unpassivated (110) face of rutile-structured TiO$_2$, ordered monolayer of the phosphonic acid C11H25O4P (R-PO(OH)2 → RPO3H* + H*, R = 11-hydroxyundecyl, H* on a surface anion), 5.23 molecules per square nanometre, with 2 in the computational cell / rev-vdW-DF2 (remark: sensitive to the slab's thickness; not every molecule is bonded to the surface; protons moved, so the layer isn't quite the equation's product) / no. of gauche bonds in tails 0 per cell / average number of bonds formed with the substrate 1 per molecule / average adsorbate–substrate bond length d(O–Ti) 2.17 Å
bare monoclinic ZrO2(001), ordered monolayer of the carboxylic acid C19H38O2 (R-COOH → RCOO* + H*, R = octadecyl, H* on a surface anion), 2.48 molecules per nm², 2 per cell / rev-vdW-DF2 (remark: includes a rearrangement of the surface) / no. of gauche bonds in tails 0 per cell / average number of bonds formed with the substrate 3 per molecule / average adsorbate–substrate bond length d(O–Zr) 2.33 Å